Within ωB97M-V/C-PCM//B3LYP-D4, Si nitride Si-N bond cleavage by F⁻ (Si(NHSiH3)2(OH)-NHSiH3 cluster, water as solvent) (3 further explicit waters, etchant at 1 mol/L, associative path) (remark: this method missed its lab check; ωB97M-V's Si-N barriers are far below those from measured etch rates) is found to have a Gibbs energy barrier at 25 °C (largest rise from the reactants or any minimum reached first) of 64.8 kJ/mol and a log10 of the Eyring rate per bond in s⁻¹ (25 °C, 1 mol/L of etchant) of 1.4.
Within PBE0-D3(BJ)/SMD//B3LYP-D4, the breaking of the Ge-H bond by aqueous HF2⁻ in germanium modeled as the cluster GeH(GeH3)2-H (1 further explicit water, etchant at 1 mol/L, direct path with no adduct) (remark: this method missed its lab check; with so few waters the separated reactants lie too high, so the etchant seems too reactive; ωB97M-V's barriers for Ge and SiGe are far above those from measured etch rates) is found to have a Gibbs energy barrier at 25 °C (largest rise from the reactants or any minimum reached first) of 133.9 kJ/mol and a log10 of the Eyring rate per bond in s⁻¹ (25 °C, 1 mol/L of etchant) of -10.7.
Within r2SCAN-D4/SMD//B3LYP-D4, the aqueous oxidation of the Si-Si bond of SiH3-SiH3 (a cluster model of silicon) by H2SO5 (3 further explicit waters, etchant at 1 mol/L, its parts already together, one-step oxidation) (remark: this method missed its lab check) is found to have a Gibbs energy barrier at 25 °C (largest rise from the reactants or any minimum reached first) of 82.9 kJ/mol and a log10 of the Eyring rate per bond in s⁻¹ (25 °C, 1 mol/L of preassociated etchant) of -1.7.
Within ωB97M-V/C-PCM//B3LYP-D4, the aqueous cleavage of the Si-N bond of SiF3-NHSiH3 (a cluster model of silicon nitride) by F⁻ with NH4⁺ (3 further explicit waters, etchant at 1 mol/L, its parts already together, associative path) (remark: this method missed its lab check; ωB97M-V's Si-N barriers are far below those from measured etch rates) is found to have a Gibbs energy barrier at 25 °C (largest rise from the reactants or any minimum reached first) of 35.6 kJ/mol and a log10 of the Eyring rate per bond in s⁻¹ (25 °C, 1 mol/L of preassociated etchant) of 6.6.
Within DLPNO-CCSD(T)/CBS//B3LYP-D4 plus ωB97M-V/SMD solvation, Ge-H bond cleavage in GeH(SiH3)(OH)-H (a cluster model of SiGe) by F⁻ in aqueous solution (3 further explicit waters, etchant at 1 mol/L, an alternative to the lowest path found, associative path) (remark: this method missed its lab check; rough, as a constrained structure stands in for a saddle; ωB97M-V's barriers for Ge and SiGe are far above those from measured etch rates) is found to have a Gibbs energy barrier at 25 °C (largest rise from the reactants or any minimum reached first) of 164.3 kJ/mol.
Within ωB97M-V/C-PCM//B3LYP-D4, the aqueous cleavage of the Si-H bond of Si(SiH3)3-H (a cluster model of silicon) by HF with H3O⁺ (3 further explicit waters, etchant at 1 mol/L, its parts already together, direct path with no adduct) (remark: this method missed its lab check) is found to have a Gibbs energy barrier at 25 °C (largest rise from the reactants or any minimum reached first) of 129.3 kJ/mol and a log10 of the Eyring rate per bond in s⁻¹ (25 °C, 1 mol/L of preassociated etchant) of -9.9.
Within r2SCAN-D4/SMD//B3LYP-D4, the aqueous cleavage of the Ge-Ge bond of Ge(GeH3)F2-GeH3 (a cluster model of germanium) by HF2⁻ (3 further explicit waters, etchant at 1 mol/L, associative path) (remark: this method missed its lab check; the vibrations don't confirm a saddle; B3LYP-D4 and ωB97M-V disagree, so the saddle may be misplaced; ωB97M-V's barriers for Ge and SiGe are far above those from measured etch rates) is found to have a Gibbs energy barrier at 25 °C (largest rise from the reactants or any minimum reached first) of 125.6 kJ/mol and a log10 of the Eyring rate per bond in s⁻¹ (25 °C, 1 mol/L of etchant) of -9.2.
the aqueous cleavage of the Si-Si bond of SiH3-SiH3 (a cluster model of silicon) by water (helped by F⁻) (3 further explicit waters, etchant at 1 mol/L, direct path with no adduct) was studied in r2SCAN-D4/SMD//B3LYP-D4 (remark: this method missed its lab check; rough, as its top isn't a saddle), where its Gibbs energy barrier at 25 °C (largest rise from the reactants or any minimum reached first) equals 109.9 kJ/mol and its log10 of the Eyring rate per bond in s⁻¹ (25 °C, 1 mol/L of etchant) equals -6.5.
Within LC-ωPBE-D3(BJ)/SMD//B3LYP-D4, the aqueous cleavage of the Sn-O bond of Sn(CH3)(OH)2-OSn(OH)2CH3 (a cluster model of a tin-oxo resist) by two HF (3 further explicit waters, etchant at 1 mol/L, its parts already together, an alternative to the lowest path found, a path on which the metal first binds the new group) (remark: this method missed its lab check; rough, as a constrained structure stands in for a saddle; the metal has fewer neighbors than in many solids, so may react far more easily than its film; the metal may hold too few waters; ωB97M-V's barriers on metals are below measured ones; forms with a further bridge, which can be much lower, were left out) is found to have a Gibbs energy barrier at 25 °C (largest rise from the reactants or any minimum reached first) of 42.9 kJ/mol.
the reaction of Si(OH)2F-H with F⁻ in water that breaks the Si–H bond (3 further explicit waters, etchant at 1 mol/L, associative path) was studied in ωB97M-V/C-PCM//B3LYP-D4 (remark: this method missed its lab check), where its Gibbs energy barrier at 25 °C (largest rise from the reactants or any minimum reached first) equals 75.9 kJ/mol and its log10 of the Eyring rate per bond in s⁻¹ (25 °C, 1 mol/L of etchant) equals -0.5.
the aqueous cleavage of the Ge-Ge bond of Ge(GeH3)3-GeH3 (a cluster model of germanium) by water (3 further explicit waters, in pure water, an alternative to the lowest path found, direct path with no adduct) was studied in LC-ωPBE-D3(BJ)/SMD//B3LYP-D4 (remark: this method missed its lab check; ωB97M-V's barriers for Ge and SiGe are far above those from measured etch rates), where its Gibbs energy barrier at 25 °C (largest rise from the reactants or any minimum reached first) equals 216.1 kJ/mol.
Within ωB97M-V/SMD//B3LYP-D4, the aqueous cleavage of the Si-O bond of SiH-O at a corner of the cage Si4O6, whose other corners bear H (a cluster model of hydrogen silsesquioxane) by acid hydrolysis with H3O⁺ (3 further explicit waters, etchant at 1 mol/L, associative path) (remark: this method missed its lab check; probably too high, as the hydronium must stay beside the bond) is found to have a Gibbs energy barrier at 25 °C (largest rise from the reactants or any minimum reached first) of 62.6 kJ/mol, a log10 of the Eyring rate per bond in s⁻¹ (25 °C, 1 mol/L of etchant) of 1.8 and a log10 of the second-order Eyring rate constant per bond in L mol⁻¹ s⁻¹ (25 °C, dilute limit) of 1.8.
Within ωB97M-V/C-PCM//B3LYP-D4, the aqueous cleavage of the Sb-O bond of Sb(OH)2-OSb(OH)2 (a cluster model of the native oxide of a III-V compound of Sb) by HF (3 further explicit waters, etchant at 1 mol/L, an alternative to the lowest path found, associative path) (remark: this method missed its lab check; rough, as a constrained structure stands in for a saddle) is found to have a Gibbs energy barrier at 25 °C (largest rise from the reactants or any minimum reached first) of 55.1 kJ/mol.
the wet chemical oxidation of the Si-Si bond of SiH(SiH3)2-SiH3 (Si cluster model) with aqueous Cl2 (3 further explicit waters, etchant at 1 mol/L, one-step oxidation) was studied in LC-ωPBE-D3(BJ)/SMD//B3LYP-D4 (remark: this method missed its lab check), where its Gibbs energy barrier at 25 °C (largest rise from the reactants or any minimum reached first) equals 112.3 kJ/mol and its log10 of the Eyring rate per bond in s⁻¹ (25 °C, 1 mol/L of etchant) equals -6.9.
the aqueous-phase hydrolysis of the Si-N linkage by H3O⁺ in the Si(NH2)3-NHBH2 cluster representing SiBN (3 further explicit waters, etchant at 1 mol/L, associative path) was studied in DLPNO-CCSD(T)/CBS//B3LYP-D4 plus ωB97M-V/SMD solvation (remark: this method missed its lab check; probably overstates the barrier, as another protonated group would leave first; ωB97M-V's Si-N barriers are far below those from measured etch rates), where its Gibbs energy barrier at 25 °C (largest rise from the reactants or any minimum reached first) equals 129.5 kJ/mol and its log10 of the Eyring rate per bond in s⁻¹ (25 °C, 1 mol/L of etchant) equals -9.9.
Within PBE0-D3(BJ)/SMD//B3LYP-D4, the aqueous cleavage of the Si-F bond of Si(OH)3-F by H3PO4 (3 further explicit waters, etchant at 1 mol/L, associative path) (remark: this method missed its lab check) is found to have a Gibbs energy barrier at 25 °C (largest rise from the reactants or any minimum reached first) of 64.5 kJ/mol and a log10 of the Eyring rate per bond in s⁻¹ (25 °C, 1 mol/L of etchant) of 1.5.
Si–Si bond breaking by F⁻ attack on SiH(SiH3)(OH)-SiH3 in water (cluster model for Si) (3 further explicit waters, etchant at 1 mol/L, associative path) was studied in PBE0-D3(BJ)/SMD//B3LYP-D4 (remark: this method missed its lab check; rough, as its top isn't a saddle), where its Gibbs energy barrier at 25 °C (largest rise from the reactants or any minimum reached first) equals 62.7 kJ/mol and its log10 of the Eyring rate per bond in s⁻¹ (25 °C, 1 mol/L of etchant) equals 1.8.
Within LC-ωPBE-D3(BJ)/SMD//B3LYP-D4, attack by H2O2, with retention of its O–O bond, that ruptures the Si–O bond of a Si(OH)2F-OSiH3 cluster representing SiO2 in aqueous medium (3 further explicit waters, etchant at 1 mol/L, associative path) (remark: this method missed its lab check) is found to have a Gibbs energy barrier at 25 °C (largest rise from the reactants or any minimum reached first) of 83.5 kJ/mol and a log10 of the Eyring rate per bond in s⁻¹ (25 °C, 1 mol/L of etchant) of -1.8.
the cleavage of the Si–O bond by aqueous NH2O⁻ in the Si(OH)2F-OSi(OH)3 cluster model of SiO2 (3 further explicit waters, etchant at 1 mol/L, associative path) was studied in PBE0-D3(BJ)/SMD//B3LYP-D4 (remark: this method missed its lab check), where its Gibbs energy barrier at 25 °C (largest rise from the reactants or any minimum reached first) equals 71.4 kJ/mol and its log10 of the Eyring rate per bond in s⁻¹ (25 °C, 1 mol/L of etchant) equals 0.3.
Within ωB97M-V/C-PCM//B3LYP-D4, the oxidation of the Ge–Ge bond in the germanium cluster model GeH2(GeH3)–GeH3 by ClO⁻ in aqueous solution (3 further explicit waters, etchant at 1 mol/L, one-step oxidation) (remark: this method missed its lab check; ωB97M-V's barriers for Ge and SiGe are far above those from measured etch rates) is found to have a Gibbs energy barrier at 25 °C (largest rise from the reactants or any minimum reached first) of 121.2 kJ/mol and a log10 of the Eyring rate per bond in s⁻¹ (25 °C, 1 mol/L of etchant) of -8.4.
Within ωB97M-V/C-PCM//B3LYP-D4, the aqueous cleavage of the Si-O bond of Si(CH2Cl)(OH)2-OSiH3 (a cluster model of a low-k film or a silane's monolayer) by HF (3 further explicit waters, etchant at 1 mol/L, associative path) (remark: this method missed its lab check) is found to have a Gibbs energy barrier at 25 °C (largest rise from the reactants or any minimum reached first) of 66.6 kJ/mol and a log10 of the Eyring rate per bond in s⁻¹ (25 °C, 1 mol/L of etchant) of 1.1.
Within ωB97M-V/SMD//B3LYP-D4, the aqueous cleavage of the Si-O bond of SiF-O at a corner of the cube Si8O12, whose other corners bear H (a cluster model of SiO2) by water (3 further explicit waters, in pure water, associative path) (remark: this method missed its lab check) is found to have a Gibbs energy barrier at 25 °C (largest rise from the reactants or any minimum reached first) of 63.3 kJ/mol and a log10 of the Eyring rate per bond in s⁻¹ (25 °C, in pure water) of 1.7.
the attack by the O atom of aqueous NH2OH on SiO2 (modeled by the Si(OH)2F-OSi(OH)3 cluster) with rupture of the Si–O bond (3 further explicit waters, etchant at 1 mol/L, an alternative to the lowest path found, associative path) was studied in ωB97M-V/C-PCM//B3LYP-D4 (remark: this method missed its lab check), where its Gibbs energy barrier at 25 °C (largest rise from the reactants or any minimum reached first) equals 74.9 kJ/mol.
Within ωB97M-V/SMD//B3LYP-D4, the aqueous cleavage of the Si-H bond of Si(OSiH3)(SiH3)(OH)-H (a cluster model of silicon with oxygen) by F⁻ (3 further explicit waters, etchant at 1 mol/L, associative path) (remark: this method missed its lab check) is found to have a Gibbs energy barrier at 25 °C (largest rise from the reactants or any minimum reached first) of 67.0 kJ/mol, a log10 of the Eyring rate per bond in s⁻¹ (25 °C, 1 mol/L of etchant) of 1.0 and a log10 of the second-order Eyring rate constant per bond in L mol⁻¹ s⁻¹ (25 °C, dilute limit) of 1.0.